Relaxed structures from a DFT study of Sc on Si's site next to interstitial C in SiC (P63mc)

They can include metastable forms and reference structures, such as a clean host or a free molecule. Learned potentials proposed many of the starting structures, and made any amorphous part.

A periodic cell (C201ScSi199, charge +1), relaxed in r2SCAN:
401
Lattice="15.3893 0 0 -7.6947 13.3275 0 0 0 20.1545" pbc="T T T"
Si 6.156 0 0.044
Si 6.155 5.333 -0.002
Si 4.616 7.996 -0.002
Si 3.079 10.661 -0.002
C 3.046 0.005 1.87
C 9.268 0.009 1.865
C 12.321 0.004 1.88
C 15.38 0.003 1.88
C -1.538 2.668 1.885
C 1.535 2.667 1.885
C 4.593 2.688 1.866
C 7.72 2.691 1.865
C 10.777 2.669 1.886
C -3.076 5.331 1.885
C -0.002 5.33 1.886
C 3.07 5.336 1.883
C 6.154 5.333 1.89
C 9.242 5.338 1.88
C -1.54 7.993 1.885
C 1.539 7.988 1.883
C 4.615 7.996 1.888
C 7.693 7.995 1.887
C 10.771 7.988 1.88
C -3.09 10.632 1.87
C 0.008 10.631 1.866
C 3.079 10.66 1.89
C 6.153 10.661 1.887
C 9.228 10.659 1.888
C 6.157 0.001 2.019
Si -0.004 1.778 2.516
Si 3.07 1.78 2.512
Si 9.242 1.782 2.512
Si 12.316 1.779 2.516
Si 6.158 1.908 2.493
Si -1.539 4.443 2.516
Si 1.535 4.444 2.516
Si 10.776 4.446 2.516
Si 4.604 4.462 2.521
Si 7.707 4.467 2.517
Si -3.079 7.105 2.516
Si 0 7.105 2.516
Si 3.075 7.107 2.517
Si 6.153 7.11 2.518
Si 9.233 7.108 2.514
Si -4.633 9.752 2.518
Si -1.541 9.766 2.512
Si 1.549 9.753 2.521
Si 4.618 9.771 2.518
Si 7.688 9.77 2.517
Si -6.183 12.436 2.518
Si -3.187 12.376 2.504
Si 0.114 12.376 2.493
Si 3.105 12.438 2.517
Si 6.155 12.439 2.514
C 6.161 2.08 4.349
C 0.265 12.292 4.349
Sc 6.166 0.006 4.383
C -0.004 1.777 4.414
C 3.077 1.773 4.412
C 9.235 1.778 4.415
C 12.318 1.78 4.414
C -1.538 4.443 4.414
C 1.534 4.444 4.415
C 10.778 4.447 4.414
C 4.586 4.487 4.418
C 7.727 4.5 4.41
C -3.08 7.105 4.414
C -0.002 7.104 4.415
C 3.077 7.108 4.413
C 6.152 7.113 4.414
C 9.23 7.111 4.408
C -4.652 9.722 4.411
C 1.562 9.725 4.418
C -1.543 9.775 4.412
C 4.618 9.768 4.414
C 7.683 9.767 4.412
C -3.324 12.297 4.375
C -6.218 12.435 4.411
C 3.143 12.439 4.41
C 6.156 12.434 4.408
Si 12.341 0.002 5.035
Si 15.363 -0.001 5.036
Si -1.537 2.67 5.037
Si 1.533 2.667 5.033
Si 4.598 2.717 5.027
Si 7.722 2.738 5.024
Si 10.783 2.672 5.035
Si -3.073 5.331 5.037
Si -0.003 5.33 5.037
Si 3.064 5.348 5.037
Si 6.155 5.341 5.032
Si 9.25 5.356 5.035
Si -1.541 7.991 5.033
Si 1.546 7.976 5.037
Si 4.614 7.995 5.035
Si 7.69 7.994 5.034
Si 10.758 7.974 5.036
Si -3.129 10.608 5.027
Si 0.035 10.62 5.027
Si 3.085 10.657 5.032
Si 6.151 10.659 5.034
Si 9.215 10.652 5.029
Si -4.69 13.311 5.027
Si 1.615 13.315 5.024
C 6.725 0.329 6.513
C 9.354 -0.001 6.926
C 12.347 -0.001 6.928
C -1.533 2.668 6.93
C 1.534 2.666 6.929
C 4.613 2.66 6.929
C 10.792 2.677 6.932
C 7.753 2.77 6.926
C -3.073 5.336 6.93
C 0.001 5.332 6.929
C 3.073 5.335 6.93
C 6.152 5.328 6.927
C 9.25 5.362 6.928
C -1.542 7.992 6.929
C 1.54 7.991 6.93
C 4.613 7.994 6.927
C 7.686 7.992 6.926
C 10.756 7.977 6.928
C -3.14 10.585 6.924
C 9.211 10.649 6.924
C -0.007 10.662 6.929
C 3.074 10.661 6.927
C 6.147 10.657 6.926
C -4.715 13.313 6.924
C 7.669 13.323 6.928
C -1.961 13.084 7.041
Si 1.477 0.891 7.564
Si 4.39 0.945 7.613
Si 10.854 0.899 7.569
Si 13.856 0.892 7.566
Si 8.003 1.067 7.579
Si -0.001 3.56 7.56
Si 3.064 3.569 7.562
Si 6.163 3.562 7.569
Si 9.284 3.62 7.569
Si 12.328 3.564 7.561
Si -1.535 6.216 7.56
Si 1.536 6.218 7.565
Si 4.615 6.221 7.559
Si 7.694 6.222 7.559
Si 10.779 6.223 7.566
Si -3.107 8.831 7.564
Si 0.006 8.866 7.562
Si 3.078 8.883 7.559
Si 6.15 8.882 7.557
Si 9.221 8.874 7.559
Si -1.604 11.326 7.613
Si -4.657 11.528 7.564
Si 4.618 11.55 7.559
Si 7.679 11.546 7.559
Si 1.55 11.553 7.569
C 7.717 0.902 9.422
C 1.528 0.889 9.459
C 4.594 0.893 9.463
C 10.788 0.895 9.461
C 13.852 0.891 9.46
C 0.001 3.556 9.456
C 3.075 3.556 9.456
C 6.156 3.553 9.459
C 9.247 3.565 9.461
C 12.318 3.558 9.457
C -1.537 6.22 9.456
C 1.538 6.22 9.459
C 4.616 6.219 9.455
C 7.695 6.218 9.455
C 10.776 6.22 9.46
C -3.083 8.876 9.459
C 0 8.882 9.456
C 3.077 8.885 9.455
C 6.153 8.884 9.453
C 9.23 8.882 9.455
C -4.625 11.546 9.458
C -1.547 11.529 9.463
C 7.69 11.55 9.455
C 1.538 11.552 9.459
C 4.616 11.552 9.455
Si 6.159 0.002 10.047
Si 12.32 -0.001 10.087
Si -1.536 2.668 10.083
Si 1.534 2.668 10.084
Si 4.613 2.681 10.09
Si 7.703 2.684 10.085
Si 10.785 2.673 10.087
Si -3.075 5.333 10.083
Si 0 5.332 10.082
Si 3.077 5.335 10.082
Si 6.155 5.336 10.081
Si 9.237 5.339 10.087
Si -1.54 7.992 10.084
Si 1.542 7.994 10.082
Si 4.616 7.996 10.079
Si 7.691 7.996 10.08
Si 10.766 7.992 10.086
Si -3.099 10.647 10.094
Si 0.011 10.651 10.09
Si 3.082 10.66 10.081
Si 6.153 10.659 10.08
Si 9.222 10.656 10.083
Si -4.641 13.317 10.094
Si 1.559 13.326 10.085
Si 7.688 13.325 10.086
C 6.16 0.003 11.939
C 3.074 -0.001 11.972
C 9.236 0.003 11.966
C 12.313 -0.001 11.972
C -1.537 2.666 11.969
C 1.539 2.666 11.969
C 4.616 2.665 11.97
C 7.698 2.666 11.966
C 10.776 2.668 11.971
C -3.077 5.332 11.969
C 0 5.331 11.969
C 3.078 5.331 11.969
C 6.155 5.331 11.968
C 9.234 5.333 11.972
C -1.539 7.997 11.969
C 1.539 7.997 11.969
C 4.616 7.996 11.967
C 7.693 7.996 11.968
C 10.77 7.997 11.972
C -3.081 10.66 11.972
C -0.001 10.662 11.97
C 3.077 10.662 11.968
C 6.154 10.661 11.968
C 9.231 10.661 11.97
C 7.693 13.326 11.972
Si -0.001 1.777 12.601
Si 3.075 1.778 12.602
Si 6.158 1.778 12.594
Si 9.238 1.78 12.6
Si 12.314 1.778 12.601
Si -1.538 4.443 12.6
Si 1.538 4.444 12.6
Si 4.616 4.445 12.602
Si 7.695 4.446 12.601
Si 10.774 4.445 12.601
Si -3.079 7.108 12.601
Si 0 7.108 12.6
Si 3.078 7.109 12.6
Si 6.154 7.109 12.6
Si 9.231 7.11 12.602
Si -4.622 9.772 12.605
Si -1.54 9.771 12.602
Si 1.541 9.772 12.602
Si 4.617 9.772 12.6
Si 7.691 9.772 12.601
Si -6.16 12.436 12.605
Si -3.076 12.44 12.593
Si 0.001 12.441 12.594
Si 3.08 12.438 12.601
Si 6.155 12.437 12.602
C 0 1.777 14.493
C 3.078 1.777 14.494
C 6.156 1.775 14.489
C 9.234 1.778 14.493
C 12.312 1.777 14.493
C -1.539 4.443 14.493
C 1.539 4.443 14.492
C 4.617 4.441 14.495
C 7.694 4.441 14.494
C 10.773 4.444 14.493
C -3.079 7.109 14.493
C 0 7.108 14.492
C 3.078 7.108 14.492
C 6.155 7.108 14.493
C 9.232 7.109 14.494
C -4.617 9.775 14.496
C -1.539 9.774 14.494
C 1.537 9.775 14.495
C 4.616 9.773 14.493
C 7.694 9.773 14.494
C -6.155 12.439 14.496
C -3.075 12.441 14.489
C -0.002 12.441 14.489
C 3.076 12.44 14.494
C 6.156 12.438 14.494
Si -0.001 0 15.117
Si 3.079 0.001 15.117
Si 6.156 0.001 15.117
Si 9.232 0.002 15.117
Si 12.312 0 15.116
Si -1.539 2.666 15.116
Si 1.538 2.666 15.115
Si 4.617 2.664 15.117
Si 7.695 2.664 15.117
Si 10.774 2.667 15.114
Si -3.077 5.331 15.116
Si 0 5.331 15.116
Si 3.077 5.332 15.116
Si 6.155 5.331 15.117
Si 9.234 5.332 15.116
Si -4.618 7.996 15.117
Si -1.539 7.995 15.115
Si 1.539 7.996 15.116
Si 4.616 7.996 15.117
Si 7.693 7.997 15.118
Si -3.077 10.663 15.117
Si -0.002 10.663 15.117
Si 3.078 10.662 15.117
Si 6.155 10.661 15.118
Si 9.232 10.661 15.118
C -0.001 0 17.003
C 3.08 0.001 17.008
C 6.156 0 17.008
C 9.231 0.001 17.008
C 12.312 0 17.002
C -1.539 2.666 17.003
C 1.538 2.666 17.001
C 4.617 2.663 17.008
C 7.694 2.663 17.008
C 10.774 2.667 17
C -3.077 5.331 17.003
C 0 5.331 17.003
C 3.078 5.332 17.002
C 6.155 5.331 17.004
C 9.233 5.332 17.002
C -4.618 7.997 17.003
C -1.539 7.996 17.001
C 1.539 7.997 17.002
C 4.616 7.997 17.005
C 7.694 7.996 17.005
C -6.157 10.662 17.005
C -3.076 10.664 17.008
C -0.003 10.664 17.008
C 3.078 10.662 17.004
C 6.155 10.662 17.005
Si 1.537 0.89 17.63
Si 4.621 0.886 17.643
Si 7.691 0.887 17.643
Si 10.775 0.891 17.629
Si 13.85 0.89 17.631
Si -0.001 3.555 17.632
Si 3.075 3.555 17.63
Si 6.156 3.556 17.633
Si 9.237 3.556 17.629
Si 12.312 3.555 17.632
Si -1.539 6.219 17.632
Si 1.538 6.219 17.632
Si 4.616 6.22 17.634
Si 7.694 6.22 17.634
Si 10.773 6.219 17.631
Si -3.078 8.883 17.63
Si -0.001 8.882 17.63
Si 3.078 8.885 17.634
Si 6.155 8.885 17.635
Si 9.232 8.884 17.634
Si -4.619 11.549 17.634
Si 1.54 11.55 17.633
Si -1.539 11.556 17.643
Si 4.616 11.551 17.634
Si 7.693 11.55 17.634
C 1.534 0.892 19.522
C 10.778 0.893 19.521
C 13.85 0.891 19.524
C -0.001 3.555 19.527
C 3.072 3.557 19.521
C 6.156 3.556 19.528
C 9.24 3.557 19.521
C 12.313 3.555 19.527
C -1.539 6.218 19.527
C 1.537 6.219 19.526
C 4.616 6.219 19.53
C 7.694 6.219 19.529
C 10.774 6.219 19.524
C -3.078 8.88 19.522
C -0.001 8.879 19.521
C 3.077 8.885 19.53
C 6.154 8.885 19.53
C 9.233 8.884 19.529
C -4.62 11.549 19.529
C 1.54 11.55 19.528
C 4.616 11.551 19.529
C 7.693 11.551 19.529
C 4.621 0.885 19.552
C 7.69 0.886 19.551
C -1.54 11.556 19.552
Si 3.065 0.001 20.142
Si 9.247 0.003 20.139
Si 12.315 0.002 20.147
Si 15.386 0.001 20.147
Si -1.539 2.667 20.15
Si 1.535 2.667 20.148
Si 4.608 2.675 20.14
Si 7.704 2.676 20.139
Si 10.776 2.668 20.148
Si -3.077 5.331 20.15
Si 3.075 5.333 20.149
Si 9.237 5.334 20.147
Si -1.539 7.993 20.148
Si 1.539 7.993 20.149
Si 10.772 7.993 20.147
Si -3.084 10.651 20.142
Si 0.004 10.65 20.14
Si -0.001 5.331 20.15
Si 7.693 7.996 20.152
Si 6.154 10.662 20.152
Si 9.23 10.66 20.152

A periodic cell (C201ScSi199, net moment 1 μB), relaxed in r2SCAN:
401
Lattice="15.3893 0 0 -7.6947 13.3275 0 0 0 20.1545" pbc="T T T"
Si 6.153 5.33 0.001
Si 4.614 7.995 0
Si 7.692 7.995 -0.001
Si 3.075 10.661 0.001
Si 6.152 10.661 -0.001
Si -1.543 13.326 0.05
C 3.043 0.006 1.858
C 9.256 0.007 1.868
C 12.314 0.002 1.882
C 15.377 0.002 1.879
C 1.532 2.666 1.884
C 4.594 2.681 1.864
C 7.712 2.682 1.868
C 10.774 2.667 1.888
C 13.848 2.666 1.886
C -0.004 5.329 1.886
C 3.07 5.333 1.883
C 6.152 5.33 1.891
C 9.237 5.333 1.882
C 12.311 5.329 1.886
C -1.542 7.991 1.884
C 1.536 7.989 1.883
C 4.612 7.994 1.889
C 7.69 7.993 1.886
C 10.767 7.986 1.879
C -3.091 10.629 1.858
C 0.002 10.635 1.864
C 3.075 10.66 1.891
C 6.15 10.66 1.886
C 9.226 10.658 1.886
C -1.547 13.323 2
Si -0.005 1.776 2.516
Si 3.07 1.774 2.509
Si 9.235 1.778 2.517
Si 12.312 1.777 2.518
Si 6.153 1.872 2.506
Si -1.541 4.442 2.517
Si 1.534 4.442 2.517
Si 10.772 4.443 2.518
Si 4.604 4.452 2.522
Si 7.702 4.454 2.523
Si -3.082 7.105 2.516
Si -0.003 7.105 2.517
Si 3.072 7.105 2.518
Si 6.151 7.107 2.52
Si 9.231 7.105 2.515
Si -4.631 9.754 2.517
Si -1.545 9.769 2.509
Si 1.54 9.759 2.522
Si 4.613 9.771 2.52
Si 7.687 9.769 2.517
Si -6.18 12.437 2.517
Si -3.179 12.381 2.5
Si 0.08 12.39 2.506
Si 3.091 12.44 2.523
Si 6.151 12.439 2.515
C 6.156 2.071 4.336
C -3.364 12.274 4.317
C 0.254 12.293 4.336
C -0.006 1.776 4.414
C 3.075 1.768 4.409
C 9.234 1.778 4.419
C 12.316 1.779 4.416
C -1.54 4.442 4.415
C 1.533 4.442 4.414
C 10.777 4.446 4.416
C 4.585 4.484 4.418
C 7.724 4.49 4.416
C -3.082 7.104 4.414
C -0.004 7.104 4.414
C 3.074 7.106 4.414
C 6.149 7.109 4.414
C 9.226 7.106 4.408
C -4.659 9.713 4.408
C 1.558 9.726 4.418
C -1.549 9.776 4.409
C 4.614 9.768 4.414
C 7.678 9.764 4.411
C -6.23 12.433 4.408
C 3.133 12.441 4.416
C 6.15 12.434 4.408
Sc -1.558 13.317 4.586
Si 12.334 0 5.036
Si -1.538 2.669 5.038
Si 1.536 2.662 5.032
Si 4.604 2.708 5.023
Si 7.71 2.717 5.033
Si 10.778 2.669 5.038
Si -3.075 5.331 5.038
Si -0.003 5.329 5.036
Si 3.064 5.345 5.038
Si 6.154 5.334 5.032
Si 9.245 5.351 5.036
Si -1.544 7.996 5.032
Si 1.544 7.978 5.038
Si 4.612 7.994 5.035
Si 7.687 7.992 5.033
Si 10.755 7.972 5.035
Si -3.141 10.617 5.017
Si 0.03 10.63 5.023
Si 3.08 10.659 5.032
Si 6.148 10.659 5.033
Si 9.213 10.65 5.026
Si -4.687 13.296 5.017
Si 1.591 13.315 5.033
Si 7.664 13.325 5.035
C 6.806 0.375 6.611
C 9.376 0.003 6.938
C 12.356 0.001 6.929
C -1.529 2.67 6.931
C 1.536 2.665 6.927
C 4.619 2.652 6.928
C 10.798 2.681 6.936
C 7.768 2.788 6.938
C -3.07 5.338 6.931
C 0.003 5.333 6.928
C 3.074 5.332 6.93
C 6.153 5.328 6.928
C 9.256 5.37 6.929
C -1.541 7.995 6.927
C 1.538 7.993 6.93
C 4.612 7.994 6.927
C 7.685 7.992 6.925
C 10.757 7.978 6.928
C -3.146 10.582 6.92
C 9.208 10.648 6.921
C -0.011 10.672 6.928
C 3.073 10.662 6.928
C 6.147 10.657 6.925
C -1.985 13.071 6.902
C -4.72 13.31 6.92
C 7.67 13.324 6.928
Si 1.486 0.887 7.559
Si 4.432 0.903 7.582
Si 10.865 0.899 7.57
Si 13.862 0.893 7.565
Si 8.039 1.088 7.632
Si 0.004 3.56 7.558
Si 3.074 3.559 7.558
Si 6.168 3.557 7.569
Si 9.289 3.629 7.57
Si 12.332 3.566 7.561
Si -1.532 6.221 7.558
Si 1.539 6.22 7.563
Si 4.616 6.219 7.557
Si 7.696 6.221 7.558
Si 10.782 6.228 7.565
Si -3.106 8.84 7.559
Si 0.002 8.88 7.558
Si 3.076 8.885 7.557
Si 6.15 8.882 7.555
Si 9.223 8.875 7.555
Si -1.619 11.384 7.582
Si -4.655 11.529 7.555
Si 7.68 11.547 7.555
Si 1.547 11.561 7.569
Si 4.618 11.551 7.558
C 1.531 0.89 9.457
C 4.601 0.893 9.452
C 7.739 0.914 9.466
C 10.796 0.898 9.466
C 13.857 0.893 9.461
C 0.005 3.558 9.455
C 3.078 3.556 9.455
C 6.162 3.553 9.463
C 9.254 3.571 9.466
C 12.323 3.561 9.458
C -1.534 6.222 9.455
C 1.541 6.221 9.458
C 4.618 6.219 9.455
C 7.697 6.219 9.456
C 10.779 6.224 9.461
C -3.081 8.878 9.457
C 0.002 8.885 9.455
C 3.078 8.887 9.455
C 6.155 8.885 9.453
C 9.232 8.883 9.454
C -4.623 11.547 9.454
C -1.543 11.535 9.452
C 1.54 11.557 9.463
C 4.618 11.554 9.456
C 7.692 11.551 9.454
Si 6.164 0.005 10.036
Si 9.263 0.002 10.098
Si 12.325 0.001 10.088
Si 15.388 -0.001 10.083
Si -1.531 2.669 10.082
Si 1.539 2.667 10.08
Si 4.616 2.674 10.082
Si 7.711 2.691 10.098
Si 10.79 2.676 10.088
Si -3.071 5.336 10.082
Si 0.003 5.333 10.08
Si 3.079 5.333 10.079
Si 6.158 5.335 10.08
Si 9.241 5.343 10.088
Si -1.538 7.996 10.08
Si 1.541 7.997 10.079
Si 4.617 7.997 10.077
Si 7.693 7.997 10.078
Si 10.771 7.997 10.083
Si -3.09 10.654 10.084
Si 0.006 10.658 10.082
Si 3.082 10.662 10.08
Si 6.155 10.661 10.078
Si 9.227 10.659 10.078
Si -4.63 13.321 10.084
C 6.163 0.005 11.938
C 0.002 -0.001 11.971
C 3.078 0 11.968
C 9.244 0.003 11.977
C 12.317 0 11.974
C -1.535 2.668 11.97
C 1.541 2.666 11.968
C 4.619 2.666 11.967
C 7.702 2.673 11.977
C 10.779 2.67 11.974
C -3.074 5.334 11.97
C 0.002 5.333 11.968
C 3.08 5.332 11.967
C 6.158 5.333 11.969
C 9.236 5.337 11.974
C -4.617 7.999 11.971
C -1.537 7.999 11.968
C 1.54 7.998 11.967
C 4.617 7.997 11.966
C 7.694 7.997 11.967
C -6.157 10.662 11.968
C -3.078 10.663 11.968
C 0.001 10.664 11.967
C 3.08 10.663 11.969
C 6.156 10.662 11.967
Si 0.002 1.777 12.599
Si 3.079 1.778 12.598
Si 6.16 1.778 12.593
Si 9.241 1.782 12.605
Si 12.317 1.778 12.602
Si -1.536 4.444 12.6
Si 1.541 4.444 12.598
Si 4.618 4.444 12.6
Si 7.697 4.45 12.606
Si 10.776 4.447 12.602
Si -3.077 7.11 12.599
Si 0.002 7.109 12.598
Si 3.079 7.109 12.598
Si 6.156 7.11 12.599
Si 9.233 7.112 12.602
Si -4.618 9.775 12.601
Si -1.538 9.774 12.598
Si 1.541 9.775 12.6
Si 4.618 9.773 12.599
Si 7.694 9.773 12.599
Si -6.155 12.438 12.601
Si -3.072 12.443 12.589
Si 0.003 12.442 12.593
Si 3.085 12.438 12.606
Si 6.159 12.437 12.602
C 0.001 1.777 14.492
C 3.079 1.777 14.492
C 6.157 1.776 14.489
C 9.236 1.779 14.496
C 12.314 1.777 14.495
C -1.538 4.443 14.493
C 1.54 4.443 14.491
C 4.618 4.442 14.494
C 7.695 4.444 14.498
C 10.774 4.445 14.495
C -3.078 7.109 14.492
C 0.001 7.109 14.491
C 3.078 7.109 14.491
C 6.155 7.109 14.493
C 9.233 7.11 14.494
C -4.616 9.776 14.494
C -1.538 9.775 14.492
C 1.539 9.775 14.494
C 4.617 9.773 14.493
C 7.694 9.774 14.493
C -6.154 12.439 14.494
C -3.074 12.442 14.486
C 0 12.442 14.489
C 3.079 12.439 14.498
C 6.157 12.438 14.494
Si 0 0 15.116
Si 3.081 0.001 15.115
Si 6.157 0.001 15.116
Si 9.233 0.001 15.119
Si 12.313 0 15.118
Si -1.537 2.666 15.116
Si 1.539 2.667 15.114
Si 4.618 2.664 15.116
Si 7.695 2.665 15.119
Si 10.775 2.667 15.117
Si -3.077 5.332 15.116
Si 0.001 5.332 15.115
Si 3.078 5.332 15.115
Si 6.155 5.332 15.118
Si 9.234 5.333 15.118
Si -4.617 7.998 15.116
Si -1.538 7.997 15.114
Si 1.539 7.997 15.115
Si 4.616 7.997 15.117
Si 7.694 7.997 15.118
Si -6.156 10.662 15.116
Si -3.076 10.664 15.115
Si -0.001 10.664 15.116
Si 3.078 10.662 15.118
Si 6.156 10.661 15.118
C 3.079 0.001 17.005
C 6.155 0 17.006
C 9.231 0.001 17.008
C 12.311 -0.001 17.003
C 15.388 -0.001 17.001
C -1.539 2.666 17.003
C 1.537 2.666 16.999
C 4.617 2.663 17.006
C 7.694 2.663 17.008
C 10.774 2.666 17.002
C -3.078 5.331 17.003
C 0 5.331 17.002
C 3.077 5.332 17.002
C 6.154 5.331 17.005
C 9.233 5.332 17.003
C -1.539 7.995 16.999
C 1.539 7.996 17.002
C 4.615 7.996 17.005
C 7.693 7.996 17.005
C 10.771 7.996 17.001
C -3.077 10.664 17.005
C -0.003 10.664 17.006
C 3.077 10.661 17.005
C 6.154 10.661 17.005
C 9.231 10.661 17.003
Si 1.536 0.89 17.629
Si 4.62 0.886 17.643
Si 7.689 0.886 17.645
Si 10.773 0.89 17.632
Si 13.849 0.889 17.633
Si -0.001 3.554 17.633
Si 3.075 3.555 17.63
Si 6.155 3.555 17.636
Si 9.235 3.555 17.632
Si 12.312 3.554 17.634
Si -1.539 6.219 17.633
Si 1.538 6.219 17.633
Si 4.615 6.219 17.636
Si 7.693 6.219 17.636
Si 10.772 6.219 17.633
Si -3.078 8.882 17.629
Si -0.001 8.883 17.63
Si 3.077 8.885 17.636
Si 6.154 8.884 17.636
Si 9.232 8.884 17.634
Si -4.62 11.549 17.633
Si 1.539 11.55 17.636
Si -1.54 11.555 17.643
Si 4.615 11.55 17.636
Si 7.693 11.55 17.634
C 1.53 0.892 19.518
C 4.618 0.884 19.545
C 7.687 0.884 19.548
C 10.775 0.891 19.522
C 13.847 0.89 19.525
C -0.003 3.554 19.527
C 3.07 3.556 19.521
C 6.154 3.554 19.528
C 9.237 3.555 19.522
C 12.311 3.554 19.528
C -1.541 6.217 19.527
C 1.536 6.218 19.526
C 4.614 6.218 19.53
C 7.693 6.218 19.53
C 10.772 6.217 19.525
C -3.08 8.877 19.518
C -0.003 8.878 19.521
C 3.075 8.884 19.53
C 6.153 8.884 19.53
C 9.231 8.883 19.528
C -4.622 11.548 19.524
C 1.538 11.549 19.528
C 7.691 11.55 19.528
C -1.542 11.554 19.545
C 4.614 11.55 19.53
Si 3.063 0.002 20.14
Si 9.241 0.002 20.146
Si 15.384 0.001 20.148
Si 1.534 2.666 20.149
Si 4.607 2.671 20.144
Si 7.7 2.671 20.146
Si -1.541 7.993 20.149
Si 10.77 7.992 20.148
Si -3.084 10.649 20.14
Si 0 10.651 20.144
Si 12.311 0.001 20.15
Si 10.773 2.666 20.152
Si 13.848 2.666 20.152
Si -0.002 5.33 20.151
Si 3.073 5.331 20.151
Si 9.234 5.33 20.15
Si 12.31 5.33 20.152
Si 1.536 7.993 20.151
Si 9.229 10.66 20.152
